Simulation summary

r2SCAN gives tetragonal Ba₂RhPt₃Sn₄ [#115] an electronic density of states N(E_F) with SO coupling of 0.55 per eV per atom. r²SCAN+rVV10 gives hexagonal InTe [#194] an In 5s partial density of states at the Fermi level per eV per In atom of 0.23, an In 5p partial density of states at the Fermi level per eV per In atom of 0.10, a Te 5s partial density of states at the Fermi level per eV per Te atom of 0.025 and a Te 5p partial density of states at the Fermi level per eV per Te atom of 0.24. r2SCAN predicts that hexagonal ScInO₃ [#194] has a per-atom electron population of the occupied O(2p) states of 5.0 and an occupied O 2p band centre relative to the VBM of -1.88 eV. r2SCAN predicts that ScCoBN [P4/nmm] has a per-atom electron population of the occupied N(2p) states of 4.2 and a band center ε_2p − E_F of occupied N states of -5.02 eV. r2SCAN predicts that TiTaPd4 [P4/mmm] has a principal EFG component V_zz at the Ti site of 0.77 ×10²¹ V/m², an EFG asymmetry (Ti) of 0.00, a magnitude of C_Q(Ti) of 4.60 MHz, a highest pure quadrupole resonance frequency of titanium of 0.986 MHz, a principal EFG component V_zz at the Ta site of 1.13 ×10²¹ V/m² and an EFG asymmetry (Ta) of 0.00. r2SCAN gives trigonal NaCdGaF₆ [#163] a principal EFG component V_zz at the Na site of 0.63 ×10²¹ V/m², an EFG asymmetry (Na) of 0.00, a magnitude of C_Q(Na) of 1.58 MHz, a highest pure quadrupole resonance frequency of sodium of 0.789 MHz, a principal EFG component V_zz at the Cd site of 1.92 ×10²¹ V/m² and an EFG asymmetry (Cd) of 0.00. r²SCAN shifted to the HSE06 gap gives Ce3NbO4S3 [Pbam] a direct absorption edge (α = 1 μm⁻¹) of 2.96 eV, a calculated absorption edge offset above E_g of 0.20 eV, a direct absorption edge (α = 10 μm⁻¹) of 3.07 eV, an absorption coefficient at 589 nm from direct transitions of 0.00 per μm and an ideal solar conversion efficiency of a 0.5 micron thick PV cell without phonon-assisted absorption of 5.4 %. r²SCAN+U+rVV10 predicts that tetragonal KCrBrCl₂ [#123] has a magnitude of C_Q(Br) of 173 MHz, a highest pure quadrupole resonance frequency of bromine of 86.6 MHz, a principal EFG component V_zz at the Cl site of 12.9 ×10²¹ V/m², an EFG asymmetry (Cl) of 0.07, a magnitude of C_Q(Cl) of 25.6 MHz and a highest pure quadrupole resonance frequency of chlorine of 12.8 MHz. r2SCAN predicts that In2Ga5Sn2 [C2/m] has a D(E_F) of 0.39 per eV per atom. r²SCAN+rVV10 gives monoclinic Ba₂HgBiP [#11] an average QTAIM atomic volume of Ba of 30.6 Å^3, an average QTAIM atomic volume of Hg of 32.2 Å^3, an average QTAIM atomic volume of Bi of 51.6 Å^3 and an average QTAIM atomic volume of P of 35.7 Å^3. r²SCAN+U shifted to the HSE06 gap predicts that BaFeBP2O9 [P-1] has a n(589 nm) at 13° from c of 1.71, a principal refractive index at 589 nm (25° from a) of 1.73 and a principal refractive index at 589 nm (15° from b) of 1.83. r²SCAN+U predicts that LiCr2SbO6 [R3] has a m_e* of 1.80 m0.